- dimerized Ge(100) (2×1) with a single Cl chemisorbed on every dimer atom, one impact of a neutral 25 eV Ar atom, perpendicular incidence, target point 0.1 Å from the highest Ge, line 0.70 Å from Cl lying 2.0 Å above the top and 0.10 Å from Ge lying at the top, substrate at 0 K, depth zero at the host's highest atom and negative above it: r²SCAN molecular dynamics (remark: one trajectory, not a mean) distance from the projectile to its nearest atom (at 1.2 fs) 3.69 Å, distance from the projectile to its nearest atom (at 7.1 fs) 3.05 Å, distance from the projectile to its nearest atom (at 13 fs) 2.43 Å, distance from the projectile to its nearest atom (at 19.3 fs) 1.88 Å, distance from the projectile to its nearest atom (at 25.5 fs) 1.66 Å, distance from the projectile to its nearest atom (at 29.5 fs) 1.81 Å
- restructured variant of non-crystalline Si3N4 carrying both NH and F, one impact of a neutral 25 eV Ne atom, incidence normal to the surface, impact site 0.1 Å from the uppermost Si atom, passing 0.69 Å from F sitting 0.6 Å above the top and 0.10 Å from Si sitting 0.8 Å below the top, target at 0 K, depths relative to the host's topmost atom, positive down: r²SCAN molecular dynamics (remark: one trajectory, not a mean; a learned potential made the glass) distance from the projectile to its nearest atom (at 31.6 fs) 1.79 Å, distance from the projectile to its nearest atom (at 40.6 fs) 2.16 Å, distance from the projectile to its nearest atom (at 49.6 fs) 1.90 Å, distance from the projectile to its nearest atom (at 64.6 fs) 1.90 Å, distance from the projectile to its nearest atom (at 87.1 fs) 3.08 Å
- bare W(100), one impact of a neutral 25 eV He atom, incident along the normal, on a line that passes 1.81 Å from W at the top and 1.89 Å from W at the top, slab at 0 K, depths below the host's highest atom, negative above it: r²SCAN molecular dynamics (remark: one trajectory, not a mean) distance from the projectile to its nearest atom (at 0.4 fs) 3.52 Å, distance from the projectile to its nearest atom (at 2.3 fs) 2.98 Å, distance from the projectile to its nearest atom (at 4.1 fs) 2.50 Å, distance from the projectile to its nearest atom (at 6 fs) 2.10 Å, distance from the projectile to its nearest atom (at 8 fs) 1.86 Å, distance from the projectile to its nearest atom (at 10 fs) 1.71 Å
- clean Si(100) (p(2×2), buckled dimers), one impact of a neutral 25 eV H atom, incidence along the surface normal, impact parameter 1.79 Å with respect to first-layer Si and 0.84 Å with respect to Si at 1.4 Å depth, surface temperature 0 K, depth counted downward from the top host atom: r²SCAN molecular dynamics (remark: the pseudopotentials make the closest collision's repulsion too low; one trajectory, not a mean) distance from the projectile to its nearest atom (at 5.6 fs) 0.99 Å, distance from the projectile to its nearest atom (at 6.6 fs) 1.35 Å, distance from the projectile to its nearest atom (at 19.1 fs) 1.53 Å, distance from the projectile to its nearest atom (at 32.2 fs) 1.30 Å, distance from the projectile to its nearest atom (at 35.6 fs) 0.72 Å, distance from the projectile to its nearest atom (at 45.7 fs) 1.09 Å
- α-quartz SiO2(0001) with 9.7 geminal silanols per nm² plus 5.6 HCl per nm², one impact of a neutral 25 eV Ar atom, incident along the normal, on a line that passes 1.41 Å from Cl 2.6 Å above the top and 1.92 Å from H 2.7 Å above the top, slab at 0 K, depths below the host's highest atom, negative above it: r²SCAN molecular dynamics (remark: one trajectory, not a mean) distance from the projectile to its nearest atom (at 34 fs) 2.43 Å, distance from the projectile to its nearest atom (at 41.3 fs) 2.27 Å, distance from the projectile to its nearest atom (at 86.8 fs) 2.07 Å, distance from the projectile to its nearest atom (at 234.8 fs) 2.50 Å, distance from the projectile to its nearest atom (at 341.4 fs) 3.43 Å, distance from the projectile to its nearest atom (at 467.9 fs) 4.09 Å
- fluorinated (-111) facet of m-HfO2 carrying 18.3 F per nm², one impact of a neutral 5 eV Cl atom, perpendicular incidence, target point 0.1 Å from the highest Hf, line 0.54 Å from F lying 1.8 Å above the top and 0.10 Å from Hf lying at the top, substrate at 0 K, depth zero at the host's highest atom and negative above it: r²SCAN molecular dynamics (remark: one trajectory, not a mean) distance from the projectile to its nearest atom (at 104.8 fs) 2.50 Å, distance from the projectile to its nearest atom (at 140.8 fs) 2.37 Å, distance from the projectile to its nearest atom (at 249.6 fs) 2.81 Å, distance from the projectile to its nearest atom (at 363.6 fs) 3.10 Å, distance from the projectile to its nearest atom (at 441.6 fs) 2.91 Å, distance from the projectile to its nearest atom (at 567.6 fs) 3.45 Å
- freestanding graphene, one impact of a neutral 15 eV Ar atom, incident at 90° to the surface plane, undeflected path 1.10 Å from one C and 1.11 Å from a second, both in the topmost layer, target temperature 0 K, depth increasing inward from the highest host atom: r²SCAN molecular dynamics (remark: one trajectory, not a mean) distance from the projectile to its nearest atom (at 1.3 fs) 3.42 Å, distance from the projectile to its nearest atom (at 9 fs) 2.82 Å, distance from the projectile to its nearest atom (at 16.9 fs) 2.27 Å, distance from the projectile to its nearest atom (at 27.2 fs) 2.00 Å, distance from the projectile to its nearest atom (at 29.7 fs) 2.03 Å, distance from the projectile to its nearest atom (at 63.5 fs) 3.29 Å
- clean TiN(100) surface, one impact of a neutral 50 eV Ar atom, incident perpendicular to a 0 K slab, targeted 0.1 Å from the middle of the widest opening between the top atoms, undeflected path passing 1.40 Å from one top N atom and 1.58 Å from another, depths positive below and negative above the uppermost host atom: r²SCAN molecular dynamics (remark: one trajectory, not a mean) distance from the projectile to its nearest atom (at 29.7 fs) 1.72 Å, distance from the projectile to its nearest atom (at 94.5 fs) 2.69 Å, distance from the projectile to its nearest atom (at 137.8 fs) 2.62 Å, distance from the projectile to its nearest atom (at 159.8 fs) 2.90 Å, distance from the projectile to its nearest atom (at 190.6 fs) 4.50 Å
- bare Ru(0001), one impact of a neutral 75 eV Ar atom, incident along the normal, aimed at a point 0.1 Å from the middle of the widest gap between the top atoms, on a line that passes 1.46 Å from Ru at the top and 1.58 Å from Ru at the top, slab at 0 K, depths below the host's highest atom, negative above it: r²SCAN molecular dynamics (remark: one trajectory, not a mean) distance from the projectile to its nearest atom (at 0.7 fs) 4.14 Å, distance from the projectile to its nearest atom (at 4.1 fs) 3.54 Å, distance from the projectile to its nearest atom (at 7.5 fs) 2.96 Å, distance from the projectile to its nearest atom (at 10.9 fs) 2.42 Å, distance from the projectile to its nearest atom (at 14.4 fs) 1.94 Å, distance from the projectile to its nearest atom (at 18.2 fs) 1.62 Å
- free monolayer of h-BN, one impact of a neutral 25 eV Ar atom, incident along the normal, aimed at a point 0.1 Å from the highest B atom, on a line that passes 0.10 Å from B at the top and 1.38 Å from N at the top, slab at 0 K, depths below the host's highest atom, negative above it: r²SCAN molecular dynamics (remark: one trajectory, not a mean) distance from the projectile to its nearest atom (at 1.2 fs) 3.47 Å, distance from the projectile to its nearest atom (at 7.1 fs) 2.82 Å, distance from the projectile to its nearest atom (at 13 fs) 2.19 Å, distance from the projectile to its nearest atom (at 19.1 fs) 1.62 Å, distance from the projectile to its nearest atom (at 24.4 fs) 1.39 Å, distance from the projectile to its nearest atom (at 32.8 fs) 1.89 Å
- rearranged form of amorphous Al2O3 with F, one impact of a neutral 25 eV Ar atom, incident along the normal, aimed at a point 0.1 Å from the middle of the widest gap between the top atoms, on a line that passes 0.39 Å from Al 1.4 Å below the top and 1.55 Å from O 0.9 Å below the top, slab at 0 K, depths below the host's highest atom, negative above it: r²SCAN molecular dynamics (remark: one trajectory, not a mean; a learned potential made the glass) distance from the projectile to its nearest atom (at 55.5 fs) 2.57 Å, distance from the projectile to its nearest atom (at 76.1 fs) 2.98 Å, distance from the projectile to its nearest atom (at 118.1 fs) 3.41 Å, distance from the projectile to its nearest atom (at 138.3 fs) 3.55 Å, distance from the projectile to its nearest atom (at 158 fs) 3.40 Å, distance from the projectile to its nearest atom (at 199.7 fs) 3.68 Å
- Cu(111) loaded with 9.1 Cl per nm², starting from the bare surface, one impact of a neutral 35 eV Ar atom, θi = 0°, aim point 0.1 Å off the centre of the largest gap between the top atoms, impact parameters 0.09 Å to Cu (0.5 Å below the top) and 1.39 Å to Cu (2.5 Å below the top), T = 0 K, depth zero at the host's topmost atom and positive inward: r²SCAN molecular dynamics (remark: one trajectory, not a mean) distance from the projectile to its nearest atom (at 1 fs) 3.73 Å, distance from the projectile to its nearest atom (at 6 fs) 3.34 Å, distance from the projectile to its nearest atom (at 11 fs) 2.69 Å, distance from the projectile to its nearest atom (at 16 fs) 2.04 Å, distance from the projectile to its nearest atom (at 21.4 fs) 1.43 Å, distance from the projectile to its nearest atom (at 23.9 fs) 1.30 Å